{"compound": "FeNi", "space_group": "Pm-3m, #221", "measured": "Fe0.5Ni0.5 (alloy, Fm-3m): ordered moment 2.6 μB (for Fe, neutron diffraction and magnetometry)", "method": "optB86b-vdW", "near-Fermi-level density of states (DOS, window half-width ≈ 0.2 eV) [states/eV per atom]": 1.577, "average Fermi velocity [10⁵ m/s]": 2.382, "spin polarization around the Fermi energy [%]": -82.77, "highest spin moment of any atom [μ_B]": 2.693}
{"compound": "CaPbSnSrTe4", "space_group": "P2/m, #10", "system": "+3% uniaxial strain along [010]", "method": "DFT-HSE06", "lattice parameter along the a axis [Å]": 7.910, "b lattice parameter [Å]": 4.731, "lattice constant c [Å]": 7.953, "theoretical density [g/cm³]": 5.727, "average distance from each atom to its closest neighbor [Å]": 3.227, "shortest Pb–X distance (X in the first shell) [Å]": 3.291}
{"compound": "Hf4S10Sn", "space_group": "C2/m, #12", "method": "SCAN", "calculated smallest direct gap [eV]": 1.433}
{"compound": "TiMoReS6", "space_group": "P3m1", "method": "r2SCAN+rVV10", "magnetization M [μB per atom]": 0.1}
{"compound": "BaCu2Se2", "space_group": "Pnma, #62", "system": "+3% biaxial strain in the (001) plane", "method": "DFT-r2SCAN", "distance from barium to the furthest atom in its first coordination sphere [Å]": 3.729, "relative change in the (001) interplanar spacing [%]": -2.175}
{"compound": "I4K3Rb", "space_group": "Cmmm, #65", "method": "evGW@r2SCAN", "calculated VBM–CBM gap [eV]": 7.0}
{"compound": "AuBiTe", "space_group": "C2/c, #15", "system": "+0.8% biaxial strain in the (001) plane", "method": "DFT-PBEsol", "remark": "doubtful: it relaxed to a cell whose proportions differ from the given one's by over 8%", "total energy per atom referenced to zero strain [meV/atom]": 0.682, "mean in-plane normal stress in the tension-positive convention [GPa]": 0.687}
{"compound": "BaN2Si", "space_group": "I-42d, #122", "method": "SCAN+rVV10", "average electron effective mass [m0]": 0.76}
{"compound": "W2Ta3Ni", "space_group": "P4/mmm", "system": "+4.5% shear strain between [001] and [100]", "method": "DFT-HSE06", "near-Fermi-level density of states (DOS, window half-width ≈ 0.2 eV) [states/eV per atom]": 0.695, "total energy per atom referenced to zero strain [meV/atom]": 7.370, "shearing stress [GPa]": 3.257}
{"compound": "Hf2Fe7", "space_group": "C2/m", "method": "DFT-PBEsol", "average volume per atom [Å3/atom]": 13}
{"compound": "Au4BaPb4Sr3", "space_group": "C2/m, #12", "method": "vdW-DF2", "average volume per atom [Å3/atom]": 34}
{"compound": "NbC", "space_group": "Immm", "measured": "NbC (Fm-3m): bulk modulus 296 GPa", "method": "DFT-PBEsol", "remark": "doubtful: the cell isn't fully relaxed", "bulk modulus [GPa]": 322}
{"compound": "HfPdS6Zr", "space_group": "P1, #1", "system": "-2% biaxial strain in the (010) plane", "method": "WC", "average electron effective mass [m0]": 0.55}
{"compound": "BiO6SrTa", "space_group": "P312, #149", "method": "DFT-PBEsol", "E_form [eV per atom]": -2.2}
{"compound": "Pd3Sn", "space_group": "P63/mmc, #194", "method": "PBEsol+DMFT", "long-time d-shell moment in the paramagnet (maximum over sites) [μ_B]": 0.008, "maximum instantaneous local moment of a d shell [μ_B]": 0.676, "mass enhancement m*/m": 1.029}
{"compound": "GaAl4As5", "space_group": "I-4m2", "method": "DFT-HSE06", "bulk modulus [GPa]": 75}